Calculated properties

With r²SCAN, we obtain for Cl at an interstitial site in amorphous InGaZnO4 formed by cooling at 3 K/ps (averaged over sites) (remark: a learned potential made the glass; not checked against measurements; a lower hop is often missed; one hop doesn't show how mobile it is) a lowest single-hop barrier (charge -1, Cl moves to another place) of 1.18 eV.

With transition-state theory on RPBE//r²SCAN+rVV10, we obtain for the etch step (*N)SiF3 + HF(g) + H2O(g) → *NH + H2O(g) + SiF4(g) (HF breaking the last Si-N back bond, with H2O as the proton's relay; once the site has reacted with 2 HF; the site also has a dative bond to *NH2) on amorphous Si3N4 surface terminated with 4.3 NH2 and 4.3 NH per nm² (Si site with initial bond lengths Si–F 1.61, 1.61 and 1.63 Å, Si–N 1.72 and 2.15 Å, cleavage of the 1.72 Å bond, 1.16 nm² surface cell) (remark: r2SCAN+rVV10 missed its lab check on barriers; a higher saddle may lie on the way; its edge-sharing tetrahedra may be unusually reactive; one patch of a glass that a learned potential made; one site of one small amorphous model; the surface is metastable, as it has a lower form) a log10 of the rate constant of crossing the barrier in s⁻¹ (from the adsorbed state, 25 °C) of -19.1, a log10 of the rate constant of crossing the barrier in s⁻¹ (from the adsorbed state, 250 °C) of -6.2 and a log10 of the rate constant of crossing the barrier in s⁻¹ (from the adsorbed state, 600 °C) of 0.7.

Calculations on Pt(i) in 3C-SiC (space group F-43m) (defect charge of +2) with r²SCAN + T-matrix (remark: not checked against measurements; the defect's scattering is probably a little low; a charged defect's resonance can depend on the cell's size) yield a lowest resonant phonon-scattering frequency (sharp or broad, from the scattering phase shifts) of 2.8 THz.

With r²SCAN, we obtain for interstitial molecular O2 in amorphous gallium zinc oxide (Ga:Zn = 1:1) (located by a void, where at net charge 0 it sits as triplet molecular O2, one end forming a 2.33 Å Zn–O bond and the other O free of metal bonds) (remark: a learned potential made the glass; not checked against measurements, and a related check on crystals missed; one site in one model; includes a lasting rearrangement of the glass) a transition level below conduction band (0/-2) of 0.79 eV and a transition level below conduction band (-1/-2) of 0.60 eV.

Calculations on an O atom (bonded to 2 In and 1 Ga; 3.50 Å from the defect) at an O vacancy (charge 0; the missing O was bonded to 1 In, 1 Ga and 1 Zn; nearest metals In at 1.8 Å, Ga at 2.0 Å, Zn at 2.2 Å, In at 3.3 Å and In at 3.5 Å) in amorphous multicomponent oxide with In, Ga and Zn cations in a mole ratio of 2:3:1 with r²SCAN (remark: not checked against measurements; a learned potential made the glass; includes a lasting rearrangement of the glass; with the core hole its sign may differ) yield an initial-state O 1s binding-energy shift (relative to its element's mean in the defect-free film) of -0.07 eV and an initial-state O 1s binding-energy shift (relative to the same atom without the defect) of -0.10 eV.

With HSE06 on r²SCAN geometries, we obtain for a metal with a share of the trapped electrons at an O vacancy holding one H (charge -1; with two electrons trapped on metals) in amorphous multicomponent oxide with In, Ga and Zn cations in a mole ratio of 4:2:3 (remark: such values missed their lab check; a learned potential made the glass; most sites may ionize in a larger cell; most sites are probably less stable than at charge +1) a size of the quadrupole coupling C_Q of ⁶⁷Zn (mean over 5 sites where that is Zn) of 16.8 MHz, a size of the quadrupole coupling C_Q of ⁶⁷Zn (lowest of 5 sites where that is Zn) of 12.1 MHz, a size of the quadrupole coupling C_Q of ⁶⁷Zn (highest of 5 sites where that is Zn) of 27.3 MHz and a scatter (1σ) of the size of the quadrupole coupling C_Q of ⁶⁷Zn (over 5 sites where that is Zn) of 6.1 MHz.

With HSE06 ΔSCF, we obtain for a Zn atom (bonded to 5 O at 1.97 to 2.08 Å; bonded to the added O; 0.4 Å into the amorphous In3GaZn2O8 from the interface) at interstitial O (charge -2; 0.8 Å into the amorphous In3GaZn2O8 from the interface) in a stack of a-HfO2/a-In3GaZn2O8 stack (remark: atoms' shifts narrowly missed their lab check; one small model of the interface; includes a wider rearrangement of the stack) a core-level Zn 2p binding-energy shift (relative to the same atom without the defect) of -0.62 eV.

Calculations on a free-standing 1.77 nm thick (111) film of CoSi (space group P213) (28 atomic layers, unlike faces with the top one Co-terminated and cut 0.71 Å above the next Si layer, 300 K, current along [10-1]) with r²SCAN (remark: not checked against measurements; magnetic here, unlike the bulk, perhaps spuriously; functionals differ widely on its moments) yield a ballistic conductance per width of 1.61 G₀/nm, a ballistic conductance per cross-sectional area of 0.0704 ×10¹⁵ S/m², a ratio to the bulk's ballistic conductance per area of 1.07, a ratio to the bulk's conductivity (at the same constant relaxation time) of 0.825 and a share of the ballistic conductance in the majority spin channel of 91 %.

Calculations on an O atom (bonded to 3 Al at 1.74 to 1.95 Å; 2.7 Å from the defect's centre; 3.2 Å into the amorphous Al2O3 from the interface) at an O vacancy with added 2 H (charge 0; 0.8 Å into the amorphous Al2O3 from the interface) in a stack of a-Al2O3/a-SiO2 stack with r²SCAN ΔSCF on HSE06 geometries (remark: atoms' shifts narrowly missed their lab check; one small model of the interface) yield a core-level O 1s binding-energy shift (relative to the mean line inside the amorphous Al2O3 without the defect) of 0.18 eV.

With r²SCAN+rVV10, we obtain for an Al atom (bonded to H and 2 C, and to 2 Ru of the surface) of intact adsorbed AlHMe2 on Ru(0001), with a full layer of H in fcc hollows (coverage 0.99 per nm²) (remark: a bond of the surface opens) a bond length Al-H of 1.81 Å, a shortest bond length Al-C of 1.96 Å, a longest bond length Al-C of 1.97 Å, a shortest bond length Al-Ru (to the surface) of 2.70 Å, a longest bond length Al-Ru (to the surface) of 2.90 Å and a height above the adsorbate-free surface's top heavy atom of 2.5 Å.

Calculations on crystalline BAs (F-43m) containing 6.25 Si_B impurities per hundred B sites (2.3×10²¹ cm⁻³) (neutral dopants in a periodic supercell, undoped r2SCAN lattice parameters, without SOC) with TASK on r²SCAN geometries (remark: the same calculation in HSE06 missed its lab check) yield an optical effective mass of the electrons of 0.390 m_e and a unscreened plasma energy of 2.84 eV.

Calculations on the cleavage of one Br atom from adsorbed SiBr2I to form SiBrI* and Br* on the Sc/Si termination of ScSi(010) (axes chosen so that c < a < b) with optB88-vdW//rev-vdW-DF2 (remark: the same calculation in rev-vdW-DF2 missed its lab check; further bonds break past the saddle) yield an activation barrier from the adsorbed reactant of 0.05 eV.